With r2SCAN meta-GGA, we obtain for a sheet of WHfSTe3 (remark: doubtful) a work function φ of 5.0 eV. With MS2, we obtain for a sheet of ordered CrI0.5ClBr1.5 an E_vac − E_CBM of 4.3 eV. Calculations on a Vac_N^0 center (next to 2 Ge and 1 Si) in ordered Ge2.5Si0.5N4 (space group I-4) (28 atoms/cell) with r2SCAN meta-GGA yield an average displacement of first-nearest-neighbor atoms away from the defect site of -0.046 Å and a largest displacement of a host atom of 0.208 Å. With MACE-MPA-0 (machine-learned potential), we obtain for In6C3Te2S (space group Cm) a compression modulus of 33 GPa. Calculations on a Vac_Se^0 center (site 2 of 3) in ordered WS0.5Se1.5 (space group Pmn2_1) (24-atom simulation cell, with respect to the elemental phases) with rev-vdW-DF2 yield a defect formation enthalpy ΔH_f of 2.9 eV. Calculations on ordered Sc0.75Al0.25N (space group Cmmm) with DFT-LDA yield an a-axis lattice constant of 6.116 Å, a cell parameter along the b axis of 8.717 Å and a c lattice constant of 3.070 Å. Calculations on Cl substituting for C in 2H-SiC (space group P63mc) (1 in 18) with PET-OMat-S (machine-learned potential) yield an energy of substitution of 5.7 eV. Calculations on an AlBN2(11-20) slab (space group P3m1) (slab thickness = 7.1 Å) with DFT (PBEsol) yield a surface energy per unit area of 1.2 J/m2. With DFT (PBEsol), we obtain for Ga3As2Sb (space group Cc) a minimum nearest-neighbour distance of 2.455 Å. With DFT (PBEsol), we obtain for ordered InAlAs0.5P0.5Bi (space group Cmm2) a density of 5.784 g/cm3, a mean distance to the closest neighbouring atom of 2.560 Å, a mean interatomic distance between arsenic and its 4 nearest neighbouring atoms of 2.597 Å and a mean interatomic distance between phosphorus and its 4 nearest neighbouring atoms of 2.523 Å. Calculations on the (001) surface of Na2LiNi3O6 (space group P-1) (6.2 Å film) with DFT (PBEsol) yield a maximum site-projected spin moment of 0.682 μ_B. With r²SCAN+D3(BJ), we obtain for a sheet of Sb4S3Te3 (space group C2/m) (1 layer) an E_vac − E_CBM of 4.5 eV.